B2 barium monoxide / DFT (PBEsol) / m_e* 0.44 mₑ [measured: BaO (phase not stated): electron mass 0.59 m_e (600 K, Hall mobility)]
C8H10ClNO (space group P-1, triclinic) / HSE06+D3 / m_e* 3.25 mₑ
IFCl2 (space group P-1) / vdW-DF-C09 / m_e* 0.63 mₑ
F2HTl (space group P63/mmc, hexagonal) / TASK / m_e* 0.70 mₑ